{"compound": "ClF6", "space_group": "No. 229", "method": "r2SCAN meta-GGA", "bulk modulus [GPa]": 13}